DFT results

| Compound | Space group | Case | measured | Functional | Remark | Result |
|---|---|---|---|---|---|---|
| Ge2Si | #31 | point defect Sb_Ge (next to 3 Ge and 1 Si), 1 in 16 | - | GFN1-xTB (tight binding) | - | theoretical gap between filled and empty levels 0.000 eV |
| InSbTe3 | #160 | ultrathin sheet, 1 layer | - | PBE+D3(BJ) | doubtful | electron affinity 4.89 eV |
| LiCuAg6O4 | C2 | As substituting for O, 1 in 8 | - | GGA-PBE | doubtful | substitution energy 1.34 eV |
| gallium aluminum nitride Ga5AlN6 | #156 | point defect C_N (site 2 of 6), 1 in 24 | - | PET-OMAD-S (machine-learned potential) | - | substitution energy 3.19 eV |
| Nb2AsP | #44 | (0 1 0) surface plane, 5.1 Å film | - | SevenNet-0 (machine-learned potential) | - | surface energy 1.88 J/m2 |
| HfZr intermetallic | #166 | (10-10) surface plane, 4.5 Å film | - | GGA-PBEsol | - | work function 3.92 eV |
| monoclinic LiBO2 | - | neutral point defect V_Li, 32-atom cell | - | GGA-PBEsol | - | net spin moment of the cell 1 μB; largest spin moment on one atom 0.249 μB |
| Cd2AsBr | #156 | (11-20) surface plane, 8.9 Å film | - | HSE | - | theoretical band gap 1.55 eV |
| C11b WSi2 | - | (1 0 0) surface plane, 4.8 Å film | - | GGA-PBE | - | density of states within about 0.2 eV of the Fermi level 0.858 states/eV per atom |
| Heusler TiFe2Sn | - | (1 1 0) surface plane, 6.3 Å film | - | GGA-PBEsol | doubtful | surface energy 2.35 J/m2 |
| FeB-type TiSi | Pnma | (001) surface, 5.0 Å film | - | r²SCAN | doubtful: it includes the strain energy of another functional's geometry | surface energy 2.53 J/m2 |
| beta-InSe | - | point defect As_Se, 1 in 16 | - | r2SCAN+D3(BJ)-ATM | doubtful | net spin moment of the cell 0.222 μB; largest spin moment on one atom 0.047 μB |
| Ta3MoCo2 intermetallic | #42 | (1 1 0) surface plane, 4.2 Å film | - | GGA-PBEsol | - | mean distance to the nearest neighbour 2.468 Å; distance between the film's outermost nuclei 2.927 Å; shortest distance between two atoms 2.438 Å |
| Cd3SeTe2 | #44 | (1 0 0) surface plane, 6.8 Å film | - | GGA-PBEsol | - | mean distance to the nearest neighbour 2.654 Å; distance between the film's outermost nuclei 4.949 Å; shortest distance between two atoms 2.573 Å |
| hafnium zirconium sulfide HfZrS4 | #12 | ultrathin sheet, 1 layer | - | LDA | doubtful: it includes the strain energy of another functional's geometry | energy of formation -1.65 eV/atom |
| cadmium zinc sulfide Cd2ZnS3 | #156 | point defect Al_Zn (site 1 of 2), 1 in 6 | - | GGA-PBE | - | lattice constant a 4.086 Å; lattice constant c 20.17 Å; mean distance from the doped site to its 4 nearest neighbours 2.341 Å; change in volume per atom 0.904 % |
| hexagonal FeSe | - | (10-10) surface plane, 6.6 Å film | - | GGA-PBE | - | mean distance to the nearest neighbour 2.407 Å; distance between the film's outermost nuclei 5.752 Å; shortest distance between two atoms 2.268 Å |
| C40 NbSi2 | P6422 | (0001) surface, 13.2 Å film | - | GGA-PBE | - | surface energy 2.27 J/m2 |
| Hf2TaNb2CN4 | #8 | - | - | GGA-PBEsol | - | density 11.96 g/cm³; mean distance to the nearest neighbour 2.173 Å; lattice constant a 10.44 Å; lattice constant b 3.133 Å; lattice constant c 7.718 Å; β of the conventional cell 119.5 ° |
| fcc Al | - | (3 1 1) surface plane, 6.1 Å film | bulk Al (Fm-3m): band gap = 0 eV (a metal, no gap) | GGA-PBEsol | - | theoretical band gap 0.00 eV |
| calcium lead oxide Ca2PbO4 | #55 | (0 1 0) surface plane, 19.8 Å film | - | PBE+D3 | - | electron affinity 3.41 eV |
| WOs2Al intermetallic | #225 | - | - | optB86b-vdW | doubtful | density of states within about 0.4 eV of the Fermi level 0.654 states/eV per atom |
| In16O23N | #1 | - | - | r2SCAN+rVV10 | - | largest spin moment on one atom 0.670 μB |
| Ti2MnCo | Fm-3m | W substituting for Ti, 1 in 16 | - | GGA-PBEsol | - | density of states within about 0.4 eV of the Fermi level 0.626 states/eV per atom; spin polarisation near the Fermi level 14.31 %; largest spin moment on one atom 0.321 μB |